DFT results

crystal  symmetry  case  theory  DOS near E_F (about ±0.4 eV) [states/eV per atom]
TiMoSe4  P-6m2  -  RPBE  0.279
WSiC2  P63mc, No. 186  -  r2SCAN+D3(BJ)-ATM+SOC  0.408
ordered W0.6Mo0.4N  P-6m2, No. 187  neutral vacancy on the Mo sublattice (VMo), 40-atom cell  DFT-PBEsol  0.475
Re2C  P63/mmc, No. 194  neutral vacancy on the Re sublattice (VRe), 24-atom cell  DFT-PBE  0.393
Al4HfZrC5  R3m, No. 160  neutral vacancy on the C sublattice (VC) (site 5 of 5), 33-atom cell  DFT-PBEsol  0.083
Zr2AlN MAX phase  -  -  DFT (LDA)  0.380
ordered Hf0.2Ti0.8N  I4/m, No. 87  Zr at the Hf position (ZrHf), 16.7% Zr  DFT-PBEsol  0.403
Hf4C3N  Pm-3m, No. 221  neutral native Hf interstitial (Hf_{i}), 32-atom cell  DFT-PBE  0.247